Compound & Symmetry & System & Theory & Density of states within about 0.4 eV of the Fermi level [states/eV per atom] \\
\hline
Ni3Al5 & C2/m & neutral Ni vacancy (site 1 of 2), 32-atom cell & GGA-PBE & 0.420 \\